| crystal | space group | functional | result | expt. |
|---|---|---|---|---|
| NaCl | P63/mmc | DFT (PBEsol) | shear modulus (Hill average) 5.79 GPa; Young's modulus (Hill average) 15.86 GPa | NaCl (Fm-3m): Young's modulus 40.1 GPa; NaCl (halite, Fm-3m): shear modulus 14.7 GPa (298 K) |
| cubic perovskite SrSnO3 | - | rigid-ion Morse (force field) | shear modulus (Hill average) 92.97 GPa; Young's modulus (Hill average) 232.5 GPa; elastic constant C11 288.4 GPa; elastic constant C12 88.65 GPa; elastic constant C44 88.63 GPa; Poisson's ratio (Hill average) 0.250 | - |